{"formula": "Ti4TaS5", "sg": "P-6m2, hexagonal", "xc": "PBEsol", "net magnetization [Bohr magnetons per atom]": 0.00}
{"formula": "HgGe4Te5", "sg": "P3m1, trigonal", "xc": "r2SCAN+rVV10", "ρ [g/cm³]": 6.65, "E_hull (compound itself excluded from the hull) [meV/atom]": 47, "atomization energy per atom [eV per atom]": 2.97}
{"formula": "Ba2Ta5Nb10O32", "sg": "P1", "xc": "r2SCAN", "net magnetization [Bohr magnetons per atom]": 0.00}
{"formula": "LaBiThO2", "sg": "I4mm", "xc": "HSE06", "net magnetization [Bohr magnetons per atom]": 0.00}
{"formula": "HgCd3Te4", "sg": "P-43m", "xc": "r2SCAN+rVV10", "bulk elastic modulus [GPa]": 43}
{"formula": "LiSrO", "sg": "P4/nmm, tetragonal", "xc": "r2SCAN", "transparency bandwidth above the lowest plasmon energy [eV]": 0.67, "hyperbolic bandwidth [eV]": 0.66, "chroma C*": 26, "lightness L*": 50, "a* (redness/greenness)": 25, "yellowness (b*)": -8}
{"formula": "TaCuSi(110)", "sg": "I4/mmm, tetragonal", "xc": "r2SCAN", "surface formation energy [J/m2]": 1.91}
{"formula": "Zr3Mo2Ge3", "sg": "P63/mcm, hexagonal", "xc": "r2SCAN", "bulk elastic modulus [GPa]": 161}
{"formula": "La4Si2O7S3", "sg": "I41/amd, tetragonal", "xc": "an optimally tuned hybrid (PBE-based, with a spin-orbit correction)", "calculated energy difference ΔEg between the smallest direct and fundamental band gaps using the optimally tuned (OT) hybrid [eV]": 0.00}
{"formula": "KLi2YP2", "sg": "P-3m1, trigonal", "xc": "r2SCAN+rVV10", "bulk elastic modulus [GPa]": 41}
{"formula": "KNb2O4F2", "sg": "P3221, trigonal", "xc": "r2SCAN", "E_form [eV per atom]": -2.98}
{"formula": "Hf2S", "sg": "P63/mmc, hexagonal", "xc": "linear response in r2SCAN", "electron-phonon coupling constant λ (r2SCAN)": 0.30}
{"formula": "Fe5TiO9", "sg": "Cc, monoclinic", "xc": "r2SCAN", "shear modulus G [GPa]": 82, "Young modulus [GPa]": 217}
{"formula": "Y4Te3Se", "sg": "P-3m1, trigonal", "xc": "r2SCAN+rVV10", "degree of current spin polarization (negative when minority-spin dominated) [%]": 0.00, "vF (rms) [10⁵ m/s]": 4.19, "lowest plasma frequency ωp along any direction [eV]": 1.79, "ρ × λ [10⁻¹⁶ Ω m²]": 43.4, "ρ0λ along the optimal transport axis [10⁻¹⁶ Ω m²]": 37.9, "worst-axis ρλ product [10⁻¹⁶ Ω m²]": 61.6}
{"formula": "Al6SiTe3O20", "sg": "Cmmm, orthorhombic", "xc": "r2SCAN with the gap of HSE06, with independent particles", "largest principal static electronic refractive index n(0)": 1.89, "E0 (Wemple-DiDomenico model) [eV]": 11.7}
{"formula": "MgZn2Se3", "sg": "Cc, monoclinic", "xc": "r2SCAN", "ion-clamped dielectric constant (r²SCAN)": 5.56}
{"formula": "GaGe2", "sg": "I41/amd", "case": "(105) surface", "xc": "r2SCAN", "surface formation energy [J/m2]": 0.71}
{"formula": "In6Ga4Te25", "sg": "C2/m, monoclinic", "xc": "r2SCAN+rVV10", "volume per atom [Å³/atom]": 33.7}
{"formula": "TiPdPb", "sg": "F-43m, cubic", "xc": "r2SCAN", "shear modulus G [GPa]": 41, "Young modulus [GPa]": 110}
{"formula": "LiBiSe2", "sg": "R-3m, rhombohedral", "xc": "HSE06", "calculated smallest valence-to-conduction band separation at the same k-point [eV]": 1.54}
{"formula": "ZnSb2", "sg": "I-42d, tetragonal", "xc": "r2SCAN+rVV10", "ρ [g/cm³]": 5.25, "E_hull (compound itself excluded from the hull) [meV/atom]": 84, "atomization energy per atom [eV per atom]": 2.40}
{"formula": "CsCl-type VTc", "xc": "r2SCAN", "imaginary part of the interband dielectric function averaged over 800–2500 nm": 63.6, "average C_abs/V of a small sphere in water (λ = 700–1350 nm) [μm² per μm³]": 3.8, "average C_abs/V of a small sphere in water (λ = 400–700 nm) [μm² per μm³]": 7.3}
{"formula": "Zn2GeSiAs4", "sg": "I-4, tetragonal", "case": "temperature: 300, bands: hse06, carriers: electrons, doping: 19", "xc": "strained cells' stresses (r2SCAN)", "input longitudinal modulus for the AMSET calculation [GPa]": 135}
{"formula": "Sb4Se5S", "sg": "R3m, rhombohedral", "case": "temperature: 600, bands: hse06, carriers: holes, doping: 19", "xc": "r2SCAN's bands fitted to HSE06's (with spin-orbit coupling)", "band gap used in the calculation (HSE06 with spin-orbit coupling) [eV]": 0.33}